DFT results

O vacancy with added NH near the interface of amorphous Al2O3 on bixbyite In2O3(001), 0.1 Å from interface 1 on the amorphous Al₂O₃ side by r2SCAN meta-GGA (remark: one site in one model; the same calculation in HSE06 missed its lab check) -> ε(+1/0) relative to the valence band maximum of bixbyite In₂O₃ 0.62 eV